[TASK] C4H5BrN2O [P-1], at 3 GPa (remark: doubtful): electron effective mass = 2.29 m₀
[SCC-DFTB+LJ (tight binding)] C7H8S [P21] (remark: doubtful): electron effective mass = 8.38 m₀
[LDA] Pb2SSe [P4mm] (remark: doubtful: the gap is so narrow that the bands may be inverted): electron effective mass = 0.19 m₀
[PBEsol] ZnIn2GeO6 [R3]: electron effective mass = 0.18 m₀
[HSEsol] LiFeBr2I2 [C2], -0.75% biaxial strain in the (001) plane: electron effective mass = 7.58 m₀
[mBEEF] CaLa2HfO6 [P-6m2]: electron effective mass = 0.81 m₀
[GLLB-SC] HfZr2S5Te [P1], +2% biaxial strain in the (001) plane (remark: doubtful): electron effective mass = 0.78 m₀
[MGGAC] MoBiF6 [R-3]: electron effective mass = 0.84 m₀